Simulation summary

[hybrid DFT (HSE06)] Sn4Si4CGe7 (P1), Ga substituting for Si (site 4 of 4), 1 in 8: substitution energy = 0.0 eV